Simulation summary

cubic CoMgTl2F6 (space group Fm-3m) by r2SCAN+U → mean Co spin magnetic moment including the spin polarization it induces 3 Bohr magnetons
cubic Rh2Mn2O7 (space group Fd-3m) by r2SCAN → mean Mn spin magnetic moment including the spin polarization it induces 2.99 Bohr magnetons
monoclinic chromium phosphorus tetrasulfide (space group C2/m) by r2SCAN+rVV10 → mean Cr spin magnetic moment including the spin polarization it induces 3 Bohr magnetons
EuAuSb (space group P63/mmc) by r2SCAN+U → mean Eu spin magnetic moment including the spin polarization it induces 6.98 Bohr magnetons
GdLu(PO4)2 (space group I-4m2) by r2SCAN → mean Gd spin magnetic moment including the spin polarization it induces 7 Bohr magnetons
tetragonal WYBa2O6 (space group P4_2/m) by r2SCAN+U → mean W spin magnetic moment including the spin polarization it induces 1 Bohr magnetons
monoclinic PdAgCl6 (space group C2/c) by r2SCAN+rVV10 → mean Ag spin magnetic moment including the spin polarization it induces 1 Bohr magnetons
Co2ZnGa (space group P4/mmm) by r2SCAN → mean Co spin magnetic moment including the spin polarization it induces 0.99 Bohr magnetons
orthorhombic Fe2Na3S4 (space group Pnma) by r2SCAN → mean Fe spin magnetic moment including the spin polarization it induces 4.18 Bohr magnetons
monoclinic TcAc2LiO6 (space group P2_1/c) by r2SCAN → mean Tc spin magnetic moment including the spin polarization it induces 2 Bohr magnetons
KRu(PO4)2 (space group P-1) by r2SCAN → mean Ru spin magnetic moment including the spin polarization it induces 3 Bohr magnetons
Na4ReO5 (space group P-1) by r2SCAN → mean Re spin magnetic moment including the spin polarization it induces 1 Bohr magnetons